Computed values

With MPB, on r2SCAN with the gap of HSE06, we obtain for double perovskite La₂MgTiO₆ a shortest wavelength with anomalous dispersion in a waveguide of 584 nm.